DFT results

WO(P2O7) [C2/m, monoclinic], mobile holes (h⁺) by HSE06+SOC (remark: The holes are so heavy that they may hop rather than move in bands, which the calculation assumes) => Seebeck coefficient at 600 K (doping 1e+18 per cm³) 764 μV/K, Seebeck coefficient at 600 K (doping 1e+19 per cm³) 566 μV/K, Seebeck coefficient at 600 K (doping 1e+20 per cm³) 366 μV/K, Seebeck coefficient at 600 K (doping 1e+21 per cm³) 160 μV/K
barium calcium silver phosphide BaCaAg2P2 [P-3m1, trigonal], mobile holes (h⁺) by r2SCAN+SOC (remark: The undoped crystal's own electrons and holes change the coefficient by 10 μV/K or more up to 10¹⁹ per cm³ at 600 K and up to 10¹⁹ at 900 K, and the second set's often at heavier doping and lower temperature too. Those values hang on the gap, and on giving electrons and holes the same relaxation time. r2SCAN usually makes a gap too narrow. HSE06 gives these bands a gap of 0.56 eV) => Seebeck coefficient at 600 K (doping 1e+18 per cm³) 159 μV/K, Seebeck coefficient at 600 K (doping 1e+19 per cm³) 233 μV/K, Seebeck coefficient at 600 K (doping 1e+20 per cm³) 113 μV/K